[TASK] SiO2/Si0.5Ge0.5(001) interface with the Si0.5Ge0.5 strained to Si, Si dangling bond (backed by two Si and one Ge, a centre of the Pb family) with B in place of the Si near the interface, Si0.5Ge0.5 side of interface 1, d = 0.9 Å (remark: one site in one model; the same calculation in HSE06 missed its lab check): transition level above valence band of Si0.5Ge0.5 (0/-1) = 0.46 eV